First-principles data

According to r2SCAN, the W-H pair (W<sub>Hf</sub>–H<sub>i</sub>) in baddeleyite-type hafnia (charge -1, C1 symmetry, local vibrational mode: the highest of 2, mainly a stretch of W-H) has an anharmonic fundamental wavenumber (along this mode alone) of 2156 cm-1, an anharmonic first-overtone wavenumber of 4269 cm-1, an anharmonic fundamental wavenumber (with D in place of H) of 1539 cm-1, an anharmonic H/D wavenumber ratio of 1.401 and an anharmonic change of the wavenumber (from the harmonic one) of -2.0 %.